Computed values

When Mg2Cd3Hg3Se2Te6 (P1) is calculated with PBEsol+D3(BJ) (remark: doubtful: it includes the strain energy of another functional's geometry), the energy of mixing from MgCd3SeTe3 and MgHg3SeTe3 in the Cm structure is -1.075 meV/atom.